diffusion of the interstitial H along the (114)[1-10] symmetric tilt grain boundary in C11b MoSi2 by DFT (r2SCAN) (remark: not checked against measurements) -> defect segregation energy, E_seg, from the MoSi2 bulk to the boundary (negative for attraction) -0.83 eV
diffusion of the interstitial C along the coincidence interface of tetragonal MoSi2(110) with bcc Ta(110), matched at 3:7 surface cells, rotated by 24.7°, Ta strained by 1.4% and -3.1% by RPBE (remark: the same calculation in r2SCAN missed its lab check; an idealized interface; the defect probably lies lower away from the interface) -> defect segregation energy, E_seg, from the MoSi2 bulk to the boundary (negative for attraction) -4.53 eV
diffusion of the pair of substitutional S and a vacancy on Si sites along the coincidence interface of tetragonal MoSi2(110) with β-Si3N4(0001), matched at 3:1 surface cells, rotated by 29.9°, Si3N4 strained by 3.1% and 2.8% by DFT (r2SCAN) (remark: this method missed its lab check; an idealized interface) -> defect segregation energy, E_seg, from the MoSi2 bulk to the boundary (negative for attraction) -1.69 eV
diffusion of the interstitial B along the coincidence interface of tetragonal MoSi2(110) with Si-terminated 3C-SiC(111), matched at 4:9 surface cells, rotated by 0.1°, SiC strained by -2% and -2.3% by RPBE (remark: the same calculation in r2SCAN missed its lab check; an idealized interface) -> defect segregation energy, E_seg, from the MoSi2 bulk to the boundary (negative for attraction) -1.40 eV